Simulation summary

* Ta2CrFe3 [R-3m], neutral Ta-on-Cr antisite, 24-atom cell, from the pure elements: PBEsol formation energy 0.61 eV
* LaTiGe₃ [P6₃/mmc, No. 194], neutral lanthanum vacancy defect, 30-atom supercell, elemental reference states: HSE06 (remark: doubtful: it includes the strain energy of another functional's geometry) formation energy 4.57 eV
* Mg₂Pb₃S₃Se₂ [Cm, No. 8], neutral lead vacancy defect (site 2 of 3), 30-atom supercell, elemental reference states: MS2 (remark: doubtful: it includes the strain energy of another functional's geometry) formation energy 2.05 eV
* Na2CdSnCl6 [R3], neutral Cu interstitial, 30-atom cell, from the pure elements: HSE06 (remark: doubtful: it includes the strain energy of another functional's geometry) formation energy 2.00 eV
* BaSr₂Mn₂Si₄O₁₄ [C2, No. 5], neutral manganese vacancy defect (10-fold site), 46-atom supercell, elemental reference states: mBEEF (remark: doubtful: it includes the strain energy of another functional's geometry) formation energy 6.33 eV
* Zn₇Se₆Te [Imm2, No. 44], neutral copper interstitial, 28-atom supercell, elemental reference states: r2SCAN formation energy 2.70 eV
* Ga₆AlAs₆Sb [R3m, No. 160], neutral gallium-on-arsenic antisite defect (site 1 of 6), 42-atom supercell, elemental reference states: r2SCAN (remark: doubtful) formation energy 1.95 eV
* HgZnSeTe [P3m1, No. 156], neutral mercury-on-zinc antisite defect (next to 4 Te), 32-atom supercell, elemental reference states: AM05 (remark: doubtful: it includes the strain energy of another functional's geometry) formation energy 0.55 eV